When Si at the Σ3 (110) twist grain boundary in bcc W (substituting for W 1.3 Å from the boundary plane, one solute atom per 0.85 nm²) is calculated with DFT-r2SCAN (remark: this method missed its lab check), the segregation energy from a substitutional site in bulk W (negative if bound) is -0.33 eV.